Within ΔSCF with r2SCAN (spin-purified singlet), the C_B(0,0) C_B(1,2) C_N(1,1) C_N(1,2) defect in hBN is found to have a ZPL of 1.744 eV.

ClV⁺ in 3C-SiC at (+0.5, −0.5, +0.5)% strain was studied in our DFT code (r2SCAN), where its ZPL equals 1.103 eV, its HR factor S equals 3.53 and its radiative lifetime τ_rad equals 54.2 ns.

OV⁰ (3C-SiC host, strain in %: +2, +2, 0) was studied in VASP (PBE, k-mesh), where its ZPL equals 0.9073 eV, its HR factor S equals 0.923 and its Stark dipole Δμ_z equals -1.21 D.

the NV⁻ colour centre in diamond with strain components (+2%, +2%, +2%) was studied in ΔSCF r2SCAN, where its ZPL equals 1.688 eV.